First-principles data

With HSE06, we obtain for substitutional Sc on the Hf site paired with substitutional Nb on the Hf site in m-hafnium oxide (charge +1, spin 1/2, about C1 symmetry, nucleus: Hf with 7 O at 2.05 to 2.23 Å, 2.23 Å from the atom with the most spin) an atomic spin population (Voronoi partitioning) of -0.012 electrons, a net p-electron spin within the atom's projector augmented-wave sphere of -0.001 electrons and a N_d↑ − N_d↓ in the atom's PAW sphere of -0.012 electrons.
With r²SCAN on HSE06 geometries, we obtain for Pd on Si's site in 4H-SiC (P63mc) (4H polytype, charge -1, spin 3/2, on the hexagonal site of Si, about C3v symmetry, nucleus: C with 4 Si at 1.87 to 1.89 Å, 4.77 Å from the atom with the most spin, mean of 6 alike) an atomic spin population (Voronoi partitioning) of 0.031 electrons.